Calculated properties

Crystal, Space group, Case, Theory, Workfunction [eV]
CaLaZnIn, F-43m, "(1 1 0) facet, t_film = 5.3 Å", PBEsol, 3.06